With r2SCAN+U, we obtain for AlTaW2O8 [No. 13] a largest local spin moment inside an integration sphere of 0.89 Bohr magnetons and an energy of the most stable non-altermagnetic spin configuration with respect to the most stable altermagnetic one of -89 meV per magnetic atom. With r2SCAN meta-GGA, we obtain for Ti2TaZn3 [No. 123] a largest local spin moment inside an integration sphere of 0.74 Bohr magnetons. With r2SCAN meta-GGA, we obtain for Cr3Mn2Ga2 [No. 166] a largest local spin moment inside an integration sphere of 3.55 Bohr magnetons. With r2SCAN+rVV10, we obtain for C8H24MnN2Se10Sn4 [No. 82] a largest local spin moment inside an integration sphere of 4.27 Bohr magnetons. Calculations on ZnRuTeO6 [P42nm] with r2SCAN meta-GGA yield a largest local spin moment inside an integration sphere of 1.13 Bohr magnetons and an energy of the most stable non-altermagnetic spin configuration with respect to the most stable altermagnetic one of -7.5 meV per magnetic atom. Calculations on BaLaCrTiO6 [No. 216] with r2SCAN+U yield a largest local spin moment inside an integration sphere of 2.36 Bohr magnetons. Calculations on CuCoGaO4 [Imma] with r2SCAN+U yield a largest local spin moment inside an integration sphere of 2.48 Bohr magnetons and an energy of the most stable non-altermagnetic spin configuration with respect to the most stable altermagnetic one of -46 meV per magnetic atom. With r2SCAN+U, we obtain for MnCrO3 [No. 2] a largest local spin moment inside an integration sphere of 3.31 Bohr magnetons. Calculations on HfCr6Ge6 [No. 38] with r2SCAN meta-GGA yield a largest local spin moment inside an integration sphere of 2.48 Bohr magnetons. With r2SCAN+U, we obtain for TlCuPO4 [No. 15] a largest local spin moment inside an integration sphere of 0.70 Bohr magnetons and an energy of the most stable non-altermagnetic spin configuration with respect to the most stable altermagnetic one of 0.0 meV per magnetic atom. Calculations on V9S8 [No. 1] with r2SCAN meta-GGA yield a largest local spin moment inside an integration sphere of 1.76 Bohr magnetons. With r2SCAN meta-GGA, we obtain for Fe3Al9Si [No. 194] a largest local spin moment inside an integration sphere of 1.30 Bohr magnetons. Calculations on PuBr3Cl [Imma] with r2SCAN+rVV10 yield a largest local spin moment inside an integration sphere of 4.06 Bohr magnetons and an energy of the most stable non-altermagnetic spin configuration with respect to the most stable altermagnetic one of -2.3 meV per magnetic atom. Calculations on Ti5CrGa2 [No. 115] with r2SCAN meta-GGA yield a largest local spin moment inside an integration sphere of 2.71 Bohr magnetons. With r2SCAN+U, we obtain for Ce3CI5 [No. 2] a largest local spin moment inside an integration sphere of 1.03 Bohr magnetons. Calculations on RbMnInCl4 [No. 11] with r2SCAN+U+rVV10 yield a largest local spin moment inside an integration sphere of 4.29 Bohr magnetons. Calculations on V5Rh4Pt [No. 123] with r2SCAN meta-GGA yield a largest local spin moment inside an integration sphere of 0.80 Bohr magnetons. Calculations on CaFe2P2 [No. 139] with r2SCAN meta-GGA yield a largest local spin moment inside an integration sphere of 2.21 Bohr magnetons. With r2SCAN meta-GGA, we obtain for Cu2NiS3 [No. 44] a largest local spin moment inside an integration sphere of 0.95 Bohr magnetons. Calculations on SrCuTeO5 [C2/c] with r2SCAN+U yield a largest local spin moment inside an integration sphere of 0.71 Bohr magnetons. Calculations on Y2CoCu [No. 11] with r2SCAN meta-GGA yield a largest local spin moment inside an integration sphere of 1.39 Bohr magnetons. Calculations on CuTa2O6 [No. 2] with r2SCAN+U yield a largest local spin moment inside an integration sphere of 0.73 Bohr magnetons. With r2SCAN meta-GGA, we obtain for TaFeRuGe [F-43m] a largest local spin moment inside an integration sphere of 1.98 Bohr magnetons. Calculations on Y2CuO4 [I4/mmm] with r2SCAN+U yield a largest local spin moment inside an integration sphere of 0.57 Bohr magnetons. Calculations on Hf2FeIr2CuGa2 [P-4m2] with r2SCAN meta-GGA yield a largest local spin moment inside an integration sphere of 2.30 Bohr magnetons. With r2SCAN meta-GGA, we obtain for CoIrCuGe [No. 216] a largest local spin moment inside an integration sphere of 1.46 Bohr magnetons. Calculations on VFeNiGa [No. 119] with r2SCAN meta-GGA yield a largest local spin moment inside an integration sphere of 2.10 Bohr magnetons. Calculations on CsFeF4 [No. 129] with r2SCAN+U yield a largest local spin moment inside an integration sphere of 4.02 Bohr magnetons and an energy of the most stable non-altermagnetic spin configuration with respect to the most stable altermagnetic one of -0.4 meV per magnetic atom. Calculations on Na2VF5 [No. 15] with r2SCAN+U yield a largest local spin moment inside an integration sphere of 1.52 Bohr magnetons, a mean spin splitting ⟨ΔEs⟩ of the filled bands (topmost 1 eV) of 0.007 eV, an average spin splitting in the lowest 1 eV of unoccupied states of 0.008 eV and an energy of the most stable non-altermagnetic spin configuration with respect to the most stable altermagnetic one of 0.0 meV per magnetic atom. With r2SCAN+rVV10, we obtain for KCrP2Se5S2 [No. 5] a largest local spin moment inside an integration sphere of 2.77 Bohr magnetons. With r2SCAN meta-GGA, we obtain for CeNi2Sn2 [No. 129] a largest local spin moment inside an integration sphere of 0.96 Bohr magnetons. With r2SCAN meta-GGA, we obtain for K3AgMg2F9 [No. 12] a largest local spin moment inside an integration sphere of 0.59 Bohr magnetons.